B1 Ru3 Ta1 (Pm-3m) by PBEsol => electronic density of states near the Fermi level (within about 0.2 eV) 0.268 states/eV per atom, Voigt–Reuss–Hill shear modulus 191.6 GPa, isotropic Young's modulus in the Voigt–Reuss–Hill (VRH) scheme 473.4 GPa, elastic stiffness coefficient c11 626.5 GPa, elastic stiffness coefficient c12 134.5 GPa, elastic stiffness coefficient c44 161.9 GPa
Al2 S1 Si1 (I-42d), ε_[100] = +2%, uniaxial by PBE0 => calculated bandgap energy 2.4 eV
Br5 Cl1 Na2 V2 (Amm2) by r2SCAN (remark: not the ground state; doubtful) => electron band mass 0.69 m₀
Al1 O3 P1 Se1 (P1) by SevenNet-l3i5 (machine-learned potential) => average volume per atom 19 A^3/atom
Al1 Ga2 Sb3 (Pmm2) by HSE06 (remark: doubtful: it includes the strain energy of another functional's geometry) => ΔH_f -0.3 eV atom⁻¹
α-cristobalite SiO2 (P41212), +2% biaxial strain in the (110) plane by HSE06 => calculated bandgap energy 7.3 eV [observed: unstrained SiO2 (phase not stated): band gap = 9.0 eV (300 K)]
Hf2AuC (R3m) by HSE12s => electronic density of states near the Fermi level (within about 0.2 eV) 0.834 states/eV per atom, ⟨v_F⟩ 2.991 10⁵ m/s
Al1 In2 N3 (P3m1), -1.5% strain along the [0001] axis, no transverse cell relaxation by revM11 => calculated bandgap energy 6.9 eV
InB2NSb2 (Cm) by r2SCAN => average first-shell bond length around the B site 1.541 Å
Ag1 Au2 In2 Sn1 (P-4m2), under biaxial strain of -0.75% in the (001) plane by PET-OMAD-S (machine-learned potential) (remark: without LO-TO splitting) => maximum zone-center phonon frequency (no LO-TO splitting) 155 cm⁻¹
Ge3C (R-3m) by PBEsol => bulk modulus 81 GPa
As1 Ca4 Cl1 S1 Se1 (I-4m2) by LDA => ΔH_f -2.0 eV atom⁻¹
O4 Rb1 Se1 (P-1) by HISS => calculated lowest direct bandgap 7.075 eV
Pd1 Sb2 Sn1 (Cmmm) by HISS (remark: without LO-TO splitting) => maximum zone-center phonon frequency (no LO-TO splitting) 192 cm⁻¹
Ba1 O6 Sb1 Sc1 Sr1 (Cm) by r2SCAN => average volume per atom 14 A^3/atom
Bi1 La4 O6 Y1 (C2/m) by PBEsol => Y–neighbour distance averaged over the 6 closest atoms 2.384 Å, Bi–neighbour distance averaged over the 6 closest atoms 3.174 Å
B1 Co3 Zr1 (Pm-3m) by HSE12s => lowest q = 0 optical phonon frequency ν_opt (minus sign if imaginary) 155.7 cm⁻¹
Al1 Nb1 O4 (I-4m2) by MACE-MPA-0+D3(BJ) (machine-learned potential) (remark: without LO-TO splitting) => maximum zone-center phonon frequency (no LO-TO splitting) 670 cm⁻¹
Ni1 O1 (R-3m), -3% strain along the [1-100] axis, no transverse cell relaxation by PBEsol+SOC => maximum atom-resolved spin moment 1.235 μB, largest magnitude of the atomic orbital moment μ_L 0.114 μB [observed: unstrained Ni1 O1 (rhombohedral, R-3m): ordered moment = 2 μB (for Ni, neutron diffraction)]
In1 N4 Sc1 Y2 (P4/mmm), under biaxial strain of +3% in the (001) plane by PBEsol (remark: without LO-TO splitting) => maximum zone-center phonon frequency (no LO-TO splitting) 510 cm⁻¹
SrCaS6 (P-4) by PBEsol => average volume per atom 20 A^3/atom
beta-Si3N4, ε_[11-20] = -2.25%, uniaxial by PBEsol => calculated bandgap energy 4.1 eV [observed: unstrained Si3N4 (amorphous): band gap = 5.0 eV (stoichiometric)]
As2 W1 (C2/m), ε_[010] = +2%, uniaxial by r2SCAN => average volume per atom 17 A^3/atom
Cd5 Hg1 Te6 (P3m1) by PBEsol => Voigt–Reuss–Hill shear modulus 13.69 GPa, isotropic Young's modulus in the Voigt–Reuss–Hill (VRH) scheme 36.98 GPa, elastic stiffness coefficient c11 60.66 GPa, elastic stiffness coefficient c12 34.37 GPa, elastic stiffness coefficient c13 27.52 GPa
Ta3Mn3Ir3Al2Tl (Imm2), -0.75% biaxial strain in the (001) plane by HSE06 => calculated bandgap energy 1.0 eV
Pt3 Ti5 (Cmmm) by r2SCAN+SOC => ΔH_f -0.8 eV atom⁻¹
Cu6 Hf1 Ni4 Zr1 (Immm) by HSE06 => average volume per atom 13 A^3/atom
Ag1 Al2 La1 Pt2 (Cccm) by HSE06 => highest Gamma-point phonon wavenumber of the calculated cell 372.8 cm⁻¹
Ag1 Cd1 Ge1 Na1 Se4 (I-4), ε_[100] = +0.5%, uniaxial by PBEsol (remark: without LO-TO splitting) => maximum zone-center phonon frequency (no LO-TO splitting) 270 cm⁻¹
Al3 Cu3 Ir2 (P-62m) by SevenNet-l3i5 (machine-learned potential) => bulk modulus 128 GPa
Ag1 Au1 Co1 In2 (P3m1) by PBEsol => average volume per atom 19 A^3/atom
S2 Se2 Sn7 Te3 (R-3m), in the Pb7S2Se2Te3 lattice by HSE12 => calculated lowest direct bandgap 0.335 eV